* Ti2Pd4Cu3 in C2/m: DFT (r2SCAN) states at the Fermi level 0.56 per eV per atom
* BaCa2Pd9 in R-3m: DFT (r2SCAN) states at the Fermi level 0.76 per eV per atom